Simulation summary

an O vacancy with added 2 H near the interface of HfO2 on GaN(0001), 0.8 Å into the amorphous HfO2 from interface 1, the Ga face, (0001), of GaN against HfO2; HSE (remark: one site in one model; the passivant doesn't stay bonded at the defect; this method missed its lab check); isotropic HFCC (177Hf) of the atom with the largest spin population, charge state +1 33.1 MHz
an O vacancy with added 2 H near the interface of amorphous HfO2 on amorphous SiO2, 2.7 Å into the amorphous HfO2 from interface 1; HSE (remark: one site in one model; this method missed its lab check); isotropic HFCC (177Hf) of the atom with the largest spin population, charge state +1 5.8 MHz
V_O with added H near the a-Hf0.5Zr0.5O2/a-SiO2 interface, d_int = 1.2 Å (in a-Hf0.5Zr0.5O2, from interface #1); HSE (remark: one site in one model; the passivant doesn't stay bonded at the defect; this method missed its lab check); isotropic HFCC (177Hf) of the atom with the largest spin population, charge state +2 242.3 MHz
vacant O site near the amorphous HfO2/monolayer MoS2 interface, interface 2, depth 3.0 Å into a-HfO2, 4 hafnium neighbors; HSE06+D3(BJ) (remark: one site in one model; this method missed its lab check); isotropic HFCC (177Hf) of the atom with the largest spin population, charge state +1 109.9 MHz